Ga8NiCo3Ba4 (space group Cm) by r2SCAN+rVV10 → theoretical energy band gap 0.0 eV
Ca3MgO4 (space group Pmmm), neutral Mg interstitial, 32-atom cell by MS-B86bl → theoretical largest energy gap near the Fermi level 3.127 eV, theoretical HOMO-LUMO energy gap ΔEHL 0.516 eV
TaW3S7Se (space group Cm), neutral W interstitial, 24-atom cell by r²SCAN (remark: doubtful: the average over energy may be far from the value at the Fermi level itself, and can even change the other way) → near-Fermi-level density of states (DOS, window half-width ≈ 0.4 eV) 0.167 states/eV per atom
CoLaMg2Ba (space group P4/mmm), V_Mg^{0} center, supercell of 30 atoms by r2SCAN+SOC → near-Fermi-level density of states (DOS, window half-width ≈ 0.4 eV) 0.723 states/eV per atom